{"formula": "InGaZnO₄ (amorphous, low density, 5.24 g/cm³)", "case": "Zn atom (bonded to 3 O; to 4 O without the defect; 1.62 Å from the defect) at an O vacancy (charge 0; the missing O was bonded to 1 Ga and 2 Zn; nearest metals Ga at 1.4 Å, Zn at 1.6 Å, Zn at 2.4 Å, Zn at 3.2 Å and In at 3.5 Å)", "xc": "HSE06 on r2SCAN geometries", "remark": "such values missed their lab check; a learned potential made the glass", "nuclear quadrupole coupling constant C_Q of ⁶⁷Zn [MHz]": -13.6}
{"formula": "H-transfer step from adsorbed CCHO to the Mo(111) surface, CCHO* → CCO* + H*", "xc": "harmonic transition-state theory on r2SCAN+rVV10//rev-vdW-DF2", "remark": "the same calculation in rev-vdW-DF2 missed its lab check on barriers", "base-10 logarithm of the forward reaction rate constant in s⁻¹ at 200 °C": 8.5, "base-10 logarithm of the forward reaction rate constant in s⁻¹ at 300 °C": 9.4, "base-10 logarithm of the forward reaction rate constant in s⁻¹ at 400 °C": 9.9, "log10 of the site-normalized backward rate constant in s⁻¹ at unit coverages, 300 °C": 4.9}
{"formula": "OH-terminated α-cristobalite SiO₂(101), 4.9 single SiOH/nm²", "case": "reaction O-Hf(MeCp)2(OMe)* + H2O → O-Hf(MeCp)2(OH)* + MeOH (co-reactant's ligand exchange; following O-H* + Hf(MeCp)2Me(OMe) → O-Hf(MeCp)2(OMe)* + CH4; the grafted Hf is bonded to one O of the surface), periodic surface cell, 1.63 nm²", "xc": "transition-state theory on ωB97M-V//r2SCAN+rVV10", "remark": "r2SCAN+rVV10 missed its lab check on barriers; a higher saddle may lie on the way", "base-10 logarithm of the rate constant (s⁻¹) at 300 °C, with the adsorbed state as the initial state": -0.2, "base-10 logarithm of the rate constant (s⁻¹) at 400 °C, with the adsorbed state as the initial state": 1.6}
{"formula": "hydroxylated m-HfO₂(1̄11) surface (OH coverage: 2.3 nm⁻² terminal, 2.3 nm⁻² bridging)", "case": "band of the skeletal bend at Hf bonded to six O (mixed with the skeletal bend at Mo bonded to five C and O; skeletal bend at Hf bonded to seven O; one mode per cell) at the reacting site after the step Mo(CO)6 → Mo(CO)5* + CO, supercell cross-section 1.3 nm²", "xc": "DFT-PBEsol", "remark": "not checked against measurements; the product may have lower forms; less sure, as it couples to atoms that were held", "IR band intensity per simulation cell (electric field along the surface normal) [km/mol]": 3.7}
{"formula": "CH₃NC(CH₃)(O)NCH₃* → Me-amd* + O* on the Ni(111) surface", "case": "Me-amd: N,N'-dimethylacetamidinate", "xc": "rev-vdW-DF2", "C–O distance in the transition state, breaking bond [Å]": 1.66, "rigid-slab imaginary frequency at the first-order saddle point, given as a positive number [cm^-1]": 352, "net atomic Bader charges summed over the adsorbate in the transition state [e]": -1.20, "ZPE correction to the forward barrier [eV]": -0.04}
{"formula": "0.25 ML O(hcp)/Ru(0001)-(2×2)", "case": "O atom (bonded to C, and to Ru of the surface; one of 2 alike) of intact adsorbed CoCp(CO)2, adsorbed at an areal density of 0.99/nm²", "xc": "PBEsol ΔSCF on r2SCAN+rVV10 geometries", "remark": "not checked against measurements", "core-level O 1s binding-energy shift (relative to O bonded to C in gaseous CoCp(CO)2, after adding the adsorbate-free surface's work function) [eV]": -2.64}
{"formula": "fluorinated rutile SnO2(110), with 9.3 F per nm²", "case": "reaction Sn* + 4 F* + Sn(acac)2(g) → Sn vacancy + SnF3(acac)(g) + SnF(acac)(g) at a top Sn atom (originally bonded to 5 O and 1 F), 1.29 nm² cell", "xc": "ωB97M-V//r2SCAN+rVV10", "remark": "r2SCAN+rVV10 missed its lab check on which materials etch; sensitive to the slab's thickness", "overall reaction energy per removed atom [eV]": 5.32}
{"formula": "cubic Pt (platinum)", "sg": "Fm3̄m", "case": "Pt-site Li at the (111) ISF", "xc": "DFT-r2SCAN", "QTAIM charge of Li in the site adjacent to the fault plane [e]": 0.87, "distance between lithium and its closest atom, for Li on the site nearest the fault plane [Å]": 2.745, "Bader charge of Li far from the fault [e]": 0.87, "shortest interatomic distance to Li at a site far from the fault [Å]": 2.731, "relaxation volume at a bulk-like site far from the fault plane [Å3]": -3.8}
{"formula": "In/Nb co-substituted HfO₂ (monoclinic, P21/c) with cation fractions of 12.5% and 12.5%, respectively", "case": "0 GPa, Hf₂₄In₄Nb₄O₆₄ quasirandom supercell, single configuration", "xc": "DFT-PBEsol", "remark": "not checked against measurements", "relative energy (polar Pca2_1 phase = 0) [meV per formula unit]": -46.1}
{"formula": "dissociation of gaseous WO₂F₂⁺ into WOF₂ and O⁺", "xc": "ωB97M-V//ωB97X-D3(BJ)", "remark": "not checked against measurements", "dissociation energy at 0 K [eV]": 8.74}
{"formula": "dissociative electron attachment to gas-phase CClI₃ yielding CClI₂⁻ + I", "xc": "B2GP-PLYP-D3(BJ)//ωB97X-D3(BJ)", "remark": "not checked against measurements", "0 K thermochemical threshold energy [eV]": -0.60}
{"formula": "gaseous CoCl(NH2)", "case": "name: amidochlorocobalt", "xc": "ωB97X-D3(BJ)", "Co Hirshfeld charge [e]": 0.48, "Cl Hirshfeld charge [e]": -0.33, "stockholder (Hirshfeld) charge on the amido ligand [e]": -0.16, "Hirshfeld ρs(Co)": 2.71, "Hirshfeld ρs(Cl)": 0.06, "Hirshfeld spin on NH2": 0.23}
{"formula": "cubic TiN (titanium nitride)", "sg": "Fm3̄m", "case": "zinc diffusing by the vacancy mechanism, on the N sublattice, in a pair with one N vacancy", "xc": "DFT-r2SCAN", "Q_Bader(Zn), lowest-energy state [e]": -1.01, "magnetic moment of Zn in the lowest-energy state [μ_B]": 0.0, "relaxation volume in the lowest-energy state [Å3]": 10.2, "shortest Zn-Ti distance in the lowest-energy state [Å]": 2.27}
{"formula": "the gas-phase dissociation SiBr4⁺ → SiBr3⁺ + Br", "xc": "ωB97M-V//ωB97X-D3(BJ)", "remark": "not checked against measurements", "dissociation energy at 0 K [eV]": 0.98}
{"formula": "otherwise H-passivated Si(001)-2×1 surface", "case": "reaction BH3(g) → BH2* + H* (dissociative adsorption) at the two atoms of one dimer (bare Si and bare Si), periodic surface cell, 2.36 nm²", "xc": "rev-vdW-DF2//r2SCAN+rVV10", "remark": "r2SCAN+rVV10 missed its lab check on barriers; a higher saddle may lie on the way; the saddle covers only a later part of the step", "Ea from the start of the path [eV]": 0.04, "ETS − E(separated reactants) [eV]": -2.02, "barrier for the reverse reaction [eV]": 0.07}
{"formula": "unsupported 6-cation-layer ZrO₂ (001) slab cleaved from the tetragonal P42/nmc phase", "case": "hkl in the 3.6 × 3.6 × 5.2 Å cell setting, O → 2 F substitution at a coverage of 2 per 26 Å² on each surface", "xc": "r2SCAN+rVV10", "remark": "not checked against measurements; it may have no barrier to the lower form; only metastable; the k-mesh can miss a band edge", "E_vac − E_VBM at the surface with the higher E_vac [eV]": 8.39, "ionization energy of the surface with the lower vacuum level [eV]": 8.36, "electron affinity of the surface with the higher vacuum level [eV]": 3.94, "χ (surface with lower E_vac) [eV]": 3.91, "calculated VBM–CBM gap (counting any surface states) [eV]": 4.45}
{"formula": "alpha-alumina", "sg": "R3̄c", "case": "pair made of the hydrogen interstitial and a magnesium-on-aluminum substitution, in the q = 0 charge state", "xc": "DFT-r2SCAN", "atoms-in-molecules (AIM) charge of one aluminum atom 4.3 Å from the defect's center [e]": 2.51, "atoms-in-molecules (AIM) charge of one oxygen atom 4.7 Å from the defect's center [e]": -1.68, "atoms-in-molecules (AIM) charge of one oxygen atom 5.0 Å from the defect's center [e]": -1.67}
{"formula": "threefold-coordinated Si atom with one dangling bond and three Si neighbours, near the interface between Al₂O₃ and Si(001)", "case": "0.9 Å into the Si from interface 1, the upper (001) face of Si against Al2O3, total charge 0, reaction: Si• + NH3 → Si-NH2 + H", "xc": "HSE06 + transition-state theory with a kT/h prefactor", "remark": "one path at one site in one model; the bonds that change differ from those named; the released atom ends up bonded, not free; not checked against measurements", "log10(k_forward [s⁻¹]), ZPE included, at 125 °C": -8.2, "log10(k_forward [s⁻¹]), ZPE included, at 400 °C": 0.6}
{"formula": "gas-phase reaction WO2(NMe2)2 → WO2(NMe2) + NMe2", "xc": "ωB97M-V//PBE0-D3(BJ)", "remark": "not checked against measurements", "bond dissociation enthalpy at 298 K [kJ mol⁻¹]": 361.4, "ΔG_rxn at 298 K and 1 bar [kJ mol⁻¹]": 302, "ΔG_rxn at 500 K and 1 bar [kJ mol⁻¹]": 260, "ΔG_rxn at 700 K and 1 bar [kJ mol⁻¹]": 220}
{"formula": "amorphous InGaZnO_x (In/Ga/Zn molar ratio 2/3/1)", "case": "In atom (bonded to 6 O at 2.08 to 2.37 Å), pristine structure from quench run 2", "xc": "r2SCAN with semicore states", "remark": "such values missed their lab check, which had only other elements; a learned potential made the glass", "indium-115 quadrupolar coupling C_Q [MHz]": 204}
{"formula": "gas-phase dissociative electron attachment e⁻ + BMeI → BI⁻ + CH3", "xc": "r2SCAN-D4//ωB97X-D3(BJ)", "remark": "not checked against measurements", "0 K thermochemical threshold energy [eV]": 2.38}
{"formula": "an extra Fe atom in amorphous SiO2", "case": "charge +2, mean over cells' lowest sites", "xc": "DFT-r2SCAN", "remark": "this method missed its lab check; a learned potential made the glass", "separation of the iron atom from its closest neighbor [Å]": 1.96}
{"formula": "gaseous Ga(tBu)", "case": "name: (tert-butyl)gallium", "xc": "r2SCAN-D4//ωB97X-D3(BJ)", "remark": "not checked against measurements", "IE_ad [eV]": 6.64}
{"formula": "an isolated pair of neutral P and Cd atoms", "case": "lowest electronic state found, head-on collision, by centre-of-mass energy", "xc": "scalar-relativistic r2SCAN", "remark": "not checked against measurements", "apsis of the collision at 1000 eV [Å]": 0.551, "apsis of the collision at 3000 eV [Å]": 0.3748}